Simulation summary

1. Rh [Fm-3m], solute Mn on the (111) surface, unreconstructed, with the B step (close-packed, with a triangular microfacet), on the vicinal (332) surface with terraces 12.3 Å wide, one Mn per 8.0 Å of step, with Mn in place of a top-layer Rh atom in the terrace's middle: LDA on rescaled PBEsol geometries atomic magnetic moment of manganese 3.2 μB
2. cobalt [Fm-3m, no. 225], pair of substitutional manganese (replacing cobalt) and interstitial nitrogen atoms, 3.96 Å pair in a 108-site cell, 1 host atom common to both first shells, N–Co coordination number 6: DFT-r2SCAN atomic magnetic moment of manganese 3.43 μB, atomic magnetic moment of nitrogen 0.04 μB